Computed values

* amorphous Si₃N₄, surface groups: 4.3 NH₂/nm² + 4.3 NH/nm², reaction [C4H10O3Si]H* + Hf(NMe2)4 → [C4H10O3Si]Hf(NMe2)3* + HNMe2 (Hf(NMe2)4 = tetrakis(dimethylamido)hafnium) at a full inhibitor layer of butyltrihydroxysilane (bound by Si(nBu)(OH)3 + NH2* → SiC4H11O3* + NH3; 3.4 per nm²), less one molecule per cell,, 1.16 nm² slab cell, gas phase at 10 Pa: transition-state theory on r²SCAN+rVV10 (remark: not checked against measurements; an unconfirmed saddle; its edge-sharing tetrahedra may be unusually reactive; one patch of a glass that a learned potential made; the reference layer relaxed to a lower form; the separated products may be too high; the slab has a lower form; with estimated vibrations) log10 of net reaction events per site per second at 150 °C, disregarding competing reactions 4.1, log10 of net reaction events per site per second at 250 °C, disregarding competing reactions 4.0, log10 of net reaction events per site per second at 350 °C, disregarding competing reactions 3.3
* clean TiN(100) surface, reaction [C4H9S]* + Ru(dmbd)(CO)3 → [C4H9S]Ru(dmbd)(CO)2* + CO (Ru(dmbd)(CO)3 = tricarbonyl(2,3-dimethylbutadiene)ruthenium) at a full inhibitor layer of butanethiol (bound by BuSH → C4H9S* + ½ H2; 5.6 per nm²), 1.78 nm² slab cell, gas phase at 10 Pa: transition-state theory on r²SCAN+rVV10 (remark: not checked against measurements; from a constrained structure, not a true saddle; its electronic state is in doubt; the final products' energy is unknown; the reference layer relaxed to a lower form; with estimated vibrations) log10 of net reaction events per site per second at 150 °C, disregarding competing reactions -59.2, log10 of net reaction events per site per second at 250 °C, disregarding competing reactions -48.6, log10 of net reaction events per site per second at 350 °C, disregarding competing reactions -41.3
* amorphous HfO₂ with 6.7 OH per 100 Å² of surface, reaction O-[C4H12NSi]* + HfI4 → O-HfI3* + [C4H12NSi]I at a full inhibitor layer of bis(dimethylamino)dimethylsilane (bound by SiMe2(NMe2)2 + H* → SiC4H12N* + C2H7N; 1.7 per nm²), less one molecule per cell,, 1.19 nm² slab cell, gas phase at 10 Pa: transition-state theory on HSE06-D3(BJ)//r²SCAN+rVV10 (remark: not checked against measurements; one patch of a glass that a learned potential made; with estimated vibrations) log10 of net reaction events per site per second at 150 °C, disregarding competing reactions -6.4, log10 of net reaction events per site per second at 250 °C, disregarding competing reactions -2.7, log10 of net reaction events per site per second at 350 °C, disregarding competing reactions -0.7
* amorphous Al₂O₃ with 7.2 OH per 100 Å² of surface, reaction [C6H6N]* + MoO2Cl2 → Cl* + [C6H6N]MoO2Cl at a full inhibitor layer of aniline (bound by aniline + OH* → C6H6N* + H2O; 4.5 per nm²), 1.11 nm² slab cell, gas phase at 10 Pa: transition-state theory on rev-vdW-DF2//r²SCAN+rVV10 (remark: not checked against measurements; from a constrained structure, not a true saddle; one patch of a glass that a learned potential made; the constraint may raise the top; the slab has a lower form; with estimated vibrations) log10 of net reaction events per site per second at 250 °C, disregarding competing reactions -13.5, log10 of net reaction events per site per second at 400 °C, disregarding competing reactions -10.5, log10 of net reaction events per site per second at 550 °C, disregarding competing reactions -8.6
* SiOCH modeled as methylated amorphous SiO₂ with 2.8 Si-CH₃ and 1.4 OH groups per nm², following O-H* + MoO₂Br₂ → O-MoO₂Br* + HBr, reaction MoO2Br* + H2 → MoHO2* + HBr, 1.45 nm² slab cell, gas phase at 10 Pa: transition-state theory on rev-vdW-DF2//r²SCAN+rVV10 (remark: not checked against measurements; one patch of a glass that a learned potential made; the slab may have a lower form) log10 of net reaction events per site per second at 150 °C, disregarding competing reactions -14.7, log10 of net reaction events per site per second at 250 °C, disregarding competing reactions -11.4, log10 of net reaction events per site per second at 350 °C, disregarding competing reactions -9.1, log10 of net reaction events per site per second at 450 °C, disregarding competing reactions -7.5
* clean (110) facet of W, reaction Hf(OtBu)4 → C16H35HfO4* + H* (by C-H scission; Hf(OtBu)4 = tetrakis(tert-butoxo)hafnium) at a full inhibitor layer of acetic acid (bound by AcOH → C2H3O2* + ½ H2; 7.4 per nm²), 1.48 nm² slab cell, gas phase at 10 Pa: transition-state theory on r²SCAN+rVV10 (remark: not checked against measurements; from a constrained structure, not a true saddle; the final products' energy is unknown; the inhibitors move aside, over an unknown barrier; with estimated vibrations) log10 of net reaction events per site per second at 150 °C, disregarding competing reactions -59.0, log10 of net reaction events per site per second at 250 °C, disregarding competing reactions -49.2, log10 of net reaction events per site per second at 350 °C, disregarding competing reactions -42.4
* clean (111) facet of Cu, reaction RuO4 → RuO3* + O* at a full inhibitor layer of pivalic acid (bound by tBuCOOH → C5H9O2* + ½ H2; 3.4 per nm²), 1.48 nm² slab cell, gas phase at 10 Pa: transition-state theory on optB88-vdW//r²SCAN+rVV10 (remark: not checked against measurements; from a constrained structure, not a true saddle; the inhibitors move aside, over an unknown barrier; the product can fall back, so it assumes a further step that takes 1 s; with estimated vibrations) log10 of net reaction events per site per second at 150 °C, disregarding competing reactions -6.6, log10 of net reaction events per site per second at 250 °C, disregarding competing reactions -5.2, log10 of net reaction events per site per second at 350 °C, disregarding competing reactions -4.3
* bare Ru(0001), reaction Hf(NO3)4 → HfN4O12* (with its ring open) at a full inhibitor layer of butanethiol (bound by BuSH → C4H9S* + ½ H2; 5.7 per nm²), 1.57 nm² cell, gas at 10 Pa: transition-state theory on rev-vdW-DF2//r²SCAN+rVV10 (remark: not checked against measurements; a product has no bond to the surface, and might desorb; an unconfirmed saddle; the adsorbed precursor is ionized, so this holds only at about one per cell; the inhibitors move aside, over an unknown barrier; with estimated vibrations) log10 of net reaction events per site per second at 150 °C, disregarding competing reactions -29.1, log10 of net reaction events per site per second at 250 °C, disregarding competing reactions -24.0, log10 of net reaction events per site per second at 350 °C, disregarding competing reactions -20.4
* hydroxylated m-ZrO₂(-111) with 4.5 bridging OH/nm², reaction O-H* + Ru(EtCp)(NC4H4) → O-Ru(EtCp)* + pyrrole (Ru(EtCp)(NC4H4) = (ethylcyclopentadienyl)(pyrrolyl)ruthenium), 1.33 nm² slab cell, gas phase at 10 Pa: transition-state theory on HSE06-D3(BJ)//r²SCAN+rVV10 (remark: r2SCAN+rVV10 missed its lab check on sticking probabilities; a higher saddle may lie on the way; a lower path may exist) log10 of net reaction events per site per second at 150 °C, disregarding competing reactions -3.9, log10 of net reaction events per site per second at 250 °C, disregarding competing reactions -0.5, log10 of net reaction events per site per second at 350 °C, disregarding competing reactions 1.2, log10 of net reaction events per site per second at 450 °C, disregarding competing reactions 1.1
* bare Si(100) in the p(2×2) buckled-dimer reconstruction, reaction SiH4 → SiH3* + H*, 1.18 nm² slab cell, gas phase at 10 Pa: transition-state theory on optB88-vdW//r²SCAN+rVV10 (remark: r2SCAN+rVV10 missed its lab check on sticking probabilities; a lower path may exist) log10 of net reaction events per site per second at 150 °C, disregarding competing reactions 1.9, log10 of net reaction events per site per second at 250 °C, disregarding competing reactions 1.9, log10 of net reaction events per site per second at 350 °C, disregarding competing reactions 1.9, log10 of net reaction events per site per second at 450 °C, disregarding competing reactions 1.9
* bare Mo(110), reaction Ru(tmm)(CO)3 → C7H5O3Ru* + H* (by C-H scission; Ru(tmm)(CO)3 = tricarbonyl(trimethylenemethane)ruthenium) at a full inhibitor layer of butylphosphonic acid (bound by BuPO3H2 → PC4H10O3* + ½ H2; 5.9 per nm²), 1.54 nm² cell, gas at 10 Pa: transition-state theory on optB88-vdW//r²SCAN+rVV10 (remark: not checked against measurements; from a constrained structure, not a true saddle; the final products' energy is unknown; with estimated vibrations) log10 of net reaction events per site per second at 150 °C, disregarding competing reactions -120.4, log10 of net reaction events per site per second at 250 °C, disregarding competing reactions -98.0, log10 of net reaction events per site per second at 350 °C, disregarding competing reactions -82.7
* clean C54-TiSi₂(001), reaction C4H7O* → C3H7* + CO* at a full inhibitor layer of butanal (bound by butanal → C4H7O* + H*; 3.8 per nm²), 1.57 nm² supercell: transition-state theory on r²SCAN+rVV10 (remark: this method missed its lab check on layers' densities and losses; the product can fall back, so it assumes a further step that takes 1 s; the products may lie far above their lowest places; the slab has a lower form) log10 of net reaction events per site per second at 150 °C, disregarding competing reactions -16.0, log10 of net reaction events per site per second at 250 °C, disregarding competing reactions -12.9, log10 of net reaction events per site per second at 350 °C, disregarding competing reactions -10.9, log10 of net reaction events per site per second at 450 °C, disregarding competing reactions -9.4
* amorphous MoO3 with 4.1 OH per nm² (a model of molybdenum's native oxide), carrying the product of Mo(CO)6 → Mo(CO)5* + CO, reaction Mo(CO)5* + H2 → Mo(CO)5(H2) (which leaves the surface), 1.46 nm² slab cell, gas phase at 10 Pa: transition-state theory on optB88-vdW//r²SCAN+rVV10 (remark: not checked against measurements; from a constrained structure, not a true saddle; one patch of a glass that a learned potential made; the precursor's own reaction is doubtful; with estimated vibrations) log10 of net reaction events per site per second at 150 °C, disregarding competing reactions -4.2, log10 of net reaction events per site per second at 250 °C, disregarding competing reactions -2.6, log10 of net reaction events per site per second at 350 °C, disregarding competing reactions -1.5, log10 of net reaction events per site per second at 450 °C, disregarding competing reactions -0.7
* amorphous InGaZnO₄ with 6.9 OH per 100 Å² of surface, reaction C4H9S* + H* → BuSH at a full inhibitor layer of butanethiol (bound by BuSH + OH* → C4H9S* + H2O; 5.2 per nm²), 1.16 nm² supercell: transition-state theory on optB88-vdW//r²SCAN+rVV10 (remark: r2SCAN+rVV10 missed its lab check on layers' densities and losses; one patch of a glass that a learned potential made; the loss may only thin the layer; the slab has a lower form) log10 of net reaction events per site per second at 150 °C, disregarding competing reactions -4.2, log10 of net reaction events per site per second at 250 °C, disregarding competing reactions 0.1, log10 of net reaction events per site per second at 350 °C, disregarding competing reactions 2.9, log10 of net reaction events per site per second at 450 °C, disregarding competing reactions 4.9
* amorphous TiO₂ with 4.1 OH per 100 Å² of surface, reaction O-H* + HfCl4 → O-HfCl3* + HCl at a full inhibitor layer of acetylacetone (enol) (bound by Hacac + OH* → C5H7O2* + H2O; 2.0 per nm²), less one molecule per cell,, 1.46 nm² slab cell, gas phase at 10 Pa: transition-state theory on HSE06-D3(BJ)//r²SCAN+rVV10 (remark: not checked against measurements; one patch of a glass that a learned potential made; with estimated vibrations) log10 of net reaction events per site per second at 150 °C, disregarding competing reactions 3.1, log10 of net reaction events per site per second at 250 °C, disregarding competing reactions 4.1, log10 of net reaction events per site per second at 350 °C, disregarding competing reactions 4.1
* hydrogen-passivated Si₀.₅Ge₀.₅(100)-(2×1) surface with a single H on every dimer atom, reaction Ge-H* + SiMe3(NMe2) → Ge-SiMe3* + HNMe2 (SiMe3(NMe2) = (dimethylamino)trimethylsilane), 1.22 nm² slab cell, gas phase at 10 Pa: transition-state theory on ωB97M-V//r²SCAN+rVV10 (remark: r2SCAN+rVV10 missed its lab check on sticking probabilities; one random arrangement of the alloy) log10 of net reaction events per site per second at 150 °C, disregarding competing reactions -10.1, log10 of net reaction events per site per second at 250 °C, disregarding competing reactions -8.5, log10 of net reaction events per site per second at 350 °C, disregarding competing reactions -7.4, log10 of net reaction events per site per second at 450 °C, disregarding competing reactions -6.6